Computed values

At the Boltzmann equation in r²SCAN+U level, Fe₈O₉ (P1̄) (remark: without scattering by spins) shows a lattice thermal conductivity anisotropy κ_max/κ_min at 300 K (r2SCAN+U, BTE) of 1.17, a r2SCAN+U BTE phonon thermal conductivity κph in the direction of poorest heat conduction at 300 K of 3.78 W m⁻¹ K⁻¹, a directionally averaged κL at 300 K (BTE, r2SCAN+U) of 4.11 W m⁻¹ K⁻¹ and an orientationally averaged lattice contribution to the thermal conductivity for a crystallite size of 50 nm at 300 K (DFT+U, r2SCAN functional) of 2.6 W m⁻¹ K⁻¹.
At the r²SCAN+D4 level, Ga3AlTeSe3 (P3m1) shows a modulus of rigidity of 18 GPa and a Young's modulus (Y) of 44 GPa.
According to r²SCAN, YSrLiH₄F₂ (I4mm) (remark: or more) has a heaviest principal electron mass of 50 m_0.
At the AMSET without the carriers' screening of phonons (r²SCAN's bands fitted to HSE06's, with spin-orbit coupling) level, InGaTe2 (Pm) shows a μe (n = 10¹⁹ cm⁻³, 600 K, AMSET) of 92 cm²/Vs.